r2SCAN meta-GGA gives an O atom (bonded to 1 In and 3 Zn; 3.51 Å from the defect) at interstitial H (charge +1; as a hydroxyl; nearest metals Zn at 2.5 Å, Zn at 2.5 Å, Zn at 2.5 Å, In at 2.6 Å and In at 2.7 Å) in a-InGaZnO (In:Ga:Zn = 2:1:2) (remark: such values missed their lab check; a learned potential made the glass; the structure isn't a minimum in HSE06; the sign means little, as η is near 1) a C_Q (e²qQ/h) of ¹⁷O of 1.38 MHz and an asymmetry ηQ of the quadrupole coupling tensor of 0.92.
transition-state theory on CCSD(T)//PBE0-D3(BJ) gives the gas-phase reaction SnH3(NEtMe) → SnH4 + MeN=CHMe (remark: not checked against measurements) a log10 of the high-pressure-limit rate constant in s⁻¹ at 200 °C of -15.3, a log10 of the high-pressure-limit rate constant in s⁻¹ at 300 °C of -10.3 and a log10 of the high-pressure-limit rate constant in s⁻¹ at 400 °C of -6.8.
r2SCAN meta-GGA predicts that Li occupying an interstitial site at a (4,2)-type single Shockley fault lying in the (0001) plane of SiC in P63mc (6H, Zhdanov sequence towards the Si face, q = +1) (remark: not checked against measurements) has a ΔE_seg (most stable site in or adjacent to the polar fault vs. the side where the guest is lower in energy, < 0 if bound) of 0.000 eV.
LC-ωPBE-D3(BJ)/SMD//B3LYP-D4 predicts that the aqueous cleavage of the Si-O bond of Si(CH3)2(OH)-OSi(OH)3 (a cluster model of a low-k organosilicate) by HF with H3O⁺ (3 further explicit waters, etchant at 1 mol/L, its parts already together, direct path with no adduct) (remark: this method missed its lab check; a lower path may exist) has a free energy of activation ΔG_act (25 °C, max. rise from reactants or any prior minimum) of 81.2 kJ/mol and a log10(k_Eyring/s⁻¹) per bond at 25 °C with 1 mol/L pre-associated etchant of -1.4.
rev-vdW-DF2 gives the reaction CHCHCHCHCH* → CHCHCHCHC* + H* on W(110) (remark: not checked against measurements) a reaction energy at infinite separation of the adsorbed species of -0.57 eV.
r2SCAN + Boltzmann transport gives hcp Os a λa at 295 K, electron mean free path from (ρλ)_a/ρph,a of 7.74 nm, a phonon-limited electron mean free path at 295 K along the c axis, calculated as ρλ divided by the phonon-limited resistivity of 7.71 nm, a λe along a (current-weighted, T = 295 K) of 8.44 nm and a current-weighted average electronic mean free path in the c direction at 295 K of 8.27 nm.
harmonic transition-state theory on r2SCAN+rVV10//rev-vdW-DF2 predicts that the reaction N(CH3)2* → CH3NCH2* + H* on Ru/Si-terminated CsCl-type RuSi(110) (remark: the same calculation in rev-vdW-DF2 missed its lab check on barriers) has a log10 k_fwd (s⁻¹) at 200 °C of 6.5, a log10 k_fwd (s⁻¹) at 300 °C of 7.6, a log10 k_fwd (s⁻¹) at 400 °C of 8.3 and a log10 of the reverse reaction rate per site in s⁻¹ at unit coverages and 300 °C of 7.8.
binary-encounter-Bethe (BEB) theory on Hartree-Fock orbitals with an ωB97M-V threshold predicts that gaseous PdCp(NH2) (name: amido(cyclopentadienyl)palladium) (remark: not checked against measurements; Hartree-Fock's electronic state may differ from DFT's) has a total electron impact ionisation cross-section at 50 eV of 17.4 Å², a total electron impact ionisation cross-section at 70 eV of 18.6 Å², a total electron impact ionisation cross-section at 100 eV of 18.3 Å², a total electron impact ionisation cross-section at 200 eV of 14.9 Å², a total electron impact ionisation cross-section at 500 eV of 8.92 Å² and a total electron impact ionisation cross-section at 1000 eV of 5.46 Å².
HSE06 on r2SCAN geometries gives an In atom (bonded to 5 O; to 6 O without the defect; 2.27 Å from the defect) at an O vacancy (charge 0; the missing O was bonded to 3 In and 1 Zn; nearest metals Zn at 1.6 Å, In at 2.0 Å, In at 2.3 Å, In at 2.5 Å and Zn at 3.0 Å) in InGaZnO4 (amorphous) (remark: such values missed their lab check, which had only other elements; a learned potential made the glass) a ¹¹⁵In quadrupole coupling C_Q (eQV_zz/h) of -251 MHz.
r2SCAN meta-GGA predicts that Ru migration by the vacancy mechanism in V2N in P-31m (on V's site, paired with a vacancy of V) (remark: not checked against measurements; a lower path may be missing; activation energies built on it missed their lab check) has a barrier to migration parallel to the (001) plane of 2.61 eV, an upper limit on the migration energy for diffusion in all three dimensions of 3.36 eV and a highest saddle-point energy for solute jumps, relative to the most stable solute–vacancy pair of 2.53 eV.
PBEsol + Landauer transport predicts that O at the Σ3 (111)[1-10] symmetric tilt grain boundary in bcc Mo (interstitial, 2.91 solute atoms per nm²) (remark: the same calculation in r2SCAN missed its lab check on pure metals' clean boundaries) has an increase in resistance-area product over the clean boundary of -0.011 fΩ m², a resistance–area product (RA) of 0.758 fΩ m², a R̄ of 48.7 % and a Landauer conductance divided by cross-sectional area of 0.6423 ×10¹⁵ S/m².
rev-vdW-DF2//r2SCAN+rVV10 gives the reaction O(surface) + H2S(g) → S(surface) + H2O(g) on rearranged form of bare β-Ga2O3(010), after replacing 2.9 O per nm² by S (1.37 nm² supercell) (remark: not checked against measurements) an avg. reaction energy, zero to current coverage of -1.20 eV and a mean ΔE_rxn from 0.7 nm⁻² up to this coverage of -1.17 eV.
r2SCAN+rVV10 on r2SCAN geometries predicts that the recoil ejection of F from the surface of F-substituted Si(100)-(2×1):OH,H (0.8 F/nm² replacing OH, originally one OH and one H per dimer with every OH on the same side of the row) (F atom 0.59 Å below the topmost atom, with 1 F-Si bond to the surface, recoil along the outward surface normal, 1.18 nm² cell, 0 K) (remark: the same calculation in r2SCAN missed its lab check on differences between elements' cohesive energies) has a vertical dissociation energy for removing a neutral fluorine atom at fixed geometry of 5.87 eV.
optB88-vdW//rev-vdW-DF2 predicts that the reaction H2* → 2 H* on Al/Ni-terminated NiAl(110) precovered with 12.8 Al per nm² (supercell area of 0.94 nm²) (remark: the same calculation in rev-vdW-DF2 missed its lab check on clean surfaces' barriers) has an ETS − EIS, with the adsorbed reactant as initial state of 0.99 eV, a reverse barrier referenced to the products adsorbed separately of 1.15 eV, an ETS − E(gas-phase reactant) of 0.93 eV and a coverage-induced shift of the transition-state energy from its clean-surface value, both relative to the gas phase of 0.66 eV.
r2SCAN meta-GGA predicts that an In atom (bonded to 5 O; 3.80 Å from the defect) at an O vacancy holding one H (charge +1; as H on metal; the missing O was bonded to 1 In and 3 Ga; nearest metals Ga at 1.8 Å, In at 2.0 Å, Ga at 2.5 Å, Ga at 2.7 Å and Ga at 3.0 Å) in a-InGaO (In:Ga = 1:1) (remark: such values missed their lab check, which had only other elements; a learned potential made the glass) has a ¹¹⁵In quadrupole coupling C_Q (eQV_zz/h) of -300 MHz and an asymmetry ηQ of the quadrupole coupling tensor of 0.49.
r2SCAN meta-GGA gives an oxygen vacancy in an W(110)/m-HfO2(010)/W(110) electrode stack (in monoclinic HfO2, 4.4 Å from the outermost electrode layer at interface 2, site with 3 Hf nearest neighbours, areal density 9.4×10¹³ cm⁻²) (remark: one site in one model; only metastable here; another form of the defect shifts it differently; only its sign was checked against measurements) a shift in electron barrier height (positive if the EWF increases) of -0.43 eV.
r2SCAN meta-GGA gives interstitial oxygen in amorphous indium gallium zinc oxide (In:Ga:Zn = 3:2:1) (at a site where it rests at charge 0 as a peroxide ion, with O bonded to In at 2.15 Å, Zn at 2.17 Å, In at 2.55 Å, and O bonded to Ga at 1.88 Å, Zn at 2.19 Å) (remark: a learned potential made the glass; not checked against measurements, and a related check on crystals missed; a single hole may be bound too weakly; one site in one model) a (0/−1) acceptor level below the conduction band of 0.50 eV, a (−1/−2) double acceptor level below the conduction band of 0.85 eV, a (0/−1) acceptor level above the valence band of 0.82 eV and a (−1/−2) double acceptor level above the valence band of 0.47 eV.
r2SCAN meta-GGA gives an O atom (neighbours Ga at 1.87 Å (which has 4 O), Zn at 2.00 Å (4 O), Ga at 2.03 Å (5 O), Zn at 2.04 Å (6 O); 2.36 Å from the defect) at interstitial H (charge 0; as H on metal; nearest metals Zn at 1.7 Å, Ga at 1.9 Å, Ga at 2.6 Å, Zn at 2.8 Å and Ga at 3.4 Å) in a-GaZnO (Ga:Zn = 2:1) (remark: a learned potential made the glass; the structure isn't a minimum in HSE06; this form is never the stable one in HSE06) a spin-up minus spin-down s-electron count in the atomic PAW sphere of 0.005 electrons and a p-projected spin density integrated over the atomic PAW sphere of 0.096 electrons.
r2SCAN-D4/SMD//B3LYP-D4 gives the formation of CH3COOH and Si(OH)3(OSnH3) from CH3C(O)OOH and Si(OH)3(SnH3) in aqueous solution (un-ionized molecules at 1 M in pure water, without explicit solvation) (remark: checked against only a few measurements) a ΔG at 25 °C of -456.1 kJ/mol.
BEEF-vdW on rev-vdW-DF2 geometries gives an ordered monolayer of the carboxylic acid C9H18O2 (R-COOH → RCOO* + ½ H2, R = octyl) on bare TiN(100) (3.2 molecules per nm², 2 per cell) (remark: not checked against measurements) an average reaction energy per adsorbate (uncoated surface and gas as reference, negative = favourable) of -2.50 eV and a Φ_bare of 3.15 eV.
ωB97M-V//PBE0-D3(BJ) gives the gas-phase reaction GeMe4 + NH3 → GeMe3(NH2) + CH4 (remark: not checked against measurements; the barrier from the reactants' complex may be much higher) a Δ‡H (one step, 298 K, from separated reactants) of 228.7 kJ/mol, an apparent Gibbs free energy barrier of the single step at 298 K and 1 bar, relative to infinitely separated reactants of 267 kJ/mol, an apparent Gibbs free energy barrier of the single step at 500 K and 1 bar, relative to infinitely separated reactants of 295 kJ/mol and an apparent Gibbs free energy barrier of the single step at 700 K and 1 bar, relative to infinitely separated reactants of 322 kJ/mol.
HSE06 + Boltzmann transport with a constant relaxation time predicts that NiAs-type PtSb in P63/mmc (structure optimized with r2SCAN) (remark: the same calculation in r2SCAN missed its lab check on Hall coefficients for a constant mean free path) has a weak-field ordinary Hall coefficient at 295 K with the magnetic field along the a axis of 0.133 ×10⁻¹⁰ m³/C, a low-field ordinary Hall coefficient RH at 295 K for B ∥ c of -1.71 ×10⁻¹⁰ m³/C and a direction-averaged initial slope dρ_H/dB of the ordinary Hall resistivity at 295 K (negative if electron-like) of -0.483 ×10⁻¹⁰ m³/C.
r2SCAN + Landauer transport predicts that 6.9 Cl atoms per nm² between two hcp Ru(10-10) crystals (layers listed bottom to top, close-packed directions aligned) (remark: this method missed its lab check on sharp joins of pure metals; an idealized interface; it has moments that may be an artifact) has a resistance–area product (RA) of 1.12 fΩ m², a R̄ of 61.2 % and a Landauer conductance divided by cross-sectional area of 0.5485 ×10¹⁵ S/m².
ωB97M-V//ωB97X-D3(BJ) gives the gas-phase dissociation GaMe2(OSiMe3)⁻ → GaMe2 + OSiMe3⁻ (remark: not checked against measurements) an energy change on dissociation at 0 K of 2.09 eV.
HSE06 hybrid DFT gives substitutional defect Ga_Te in an unsupported GaTe sheet one monolayer thick (remark: the spin is unsure; such sites, shapes and spins missed their lab check) a total magnetic moment (spin only) in charge state +1 of 2 Bohr magnetons.
DFT-LDA predicts that polar orthorhombic (Pca21) HfO2 with La on 3.12% of the cation sites and Nb on 3.12% of the cation sites (stress-free, one quasi-random Hf30LaNbO64 cell) (remark: not checked against measurements) has a polycrystalline bulk modulus in the Hill approximation of 231 GPa and a polycrystalline shear modulus in the Hill approximation of 115 GPa.
TASK on r2SCAN geometries gives SnO2:W (P42/mnm, 4.17% of the Sn sublattice, [W] = 1.1×10²¹ cm⁻³) (periodic neutral impurities, r2SCAN lattice of the undoped host, spin-orbit coupling neglected) (remark: not checked against measurements; one dopant per cell can't show mixed charge states; dopant states pin the Fermi level, so the carrier count is an estimate) a number of delocalised electrons contributed per dopant of 0.43.
r2SCAN-D4//ωB97X-D3(BJ) gives the gas-phase dissociative ionization e⁻ + GaBr3(SMe2) → GaBr2(SMe2)⁺ + Br + 2 e⁻ (remark: not checked against measurements) a thermochemical threshold at 0 K of 10.16 eV.
rev-vdW-DF2//r2SCAN+rVV10 predicts that the etch step CH3F(g) → CH3 (on 1 Pt) + F (on 1 Pt) (CH3F breaking its C-F bond) on (111)-oriented platinum with a clean surface (1.07 nm² supercell) (remark: not checked against measurements; its electronic state is in doubt) has an E_ads before reaction (negative = bound) of -0.20 eV and an energy change from the separated reactants to the product of -0.16 eV.
ωB97X-D3(BJ) gives gaseous ScCl3(CO) (name: carbonyltrichloroscandium) a center-to-ligand Sc-Cl separation of 2.280 Å, an internuclear separation R(Sc–C) of 2.440 Å, a θ_min(C–Sc–Cl) of 93 °, a largest C–Sc–Cl bond angle of 94 °, a narrowest Cl–Sc–Cl angle of 119 ° and a maximum Cl–Sc–Cl valence angle of 120 °.
r2SCAN+rVV10 gives one Kr atom in SiOCN (amorphous, 11 at% H, model formula Si40O40N18C10H14) (energetically preferred site in one glass model, centered 2.99 Å from the nearest atom of the unperturbed network, closest approach Kr–H at 3.00 Å, guest at rest) (remark: the glass is a bond-switching model) a highest harmonic vibrational wavenumber of the guest in the rigid glass of 40 cm-1, a 2nd highest harmonic vibrational wavenumber of the guest in the rigid glass of 30 cm-1 and a 3rd highest guest harmonic frequency in the frozen-host approximation of 10 cm-1.
DFT (PBEsol) predicts that wurtzite GaN with Sc on 8.33% of the cation sites ((0001) film at -2% biaxial strain, one quasi-random Ga44Sc4N48 cell) (remark: not checked against measurements) has a c-axis longitudinal speed of sound under open-circuit conditions of 7.97 km s⁻¹.